Task: estimate the r2SCAN result for an O atom (bonded to 2 In and 1 Ga; 3.44 Å from the defect) at interstitial H (charge -1; as H on metal; nearest metals Ga at 1.6 Å, In at 2.1 Å, In at 2.7 Å, Zn at 3.3 Å and In at 3.4 Å) in a-InGaZnO4 (remark: such values missed their lab check; a learned potential made the glass; usually not the lowest form at this charge).
Answer: ¹⁷O quadrupolar coupling constant C_Q 5.10 MHz and asymmetry parameter η of the electric field gradient tensor 0.04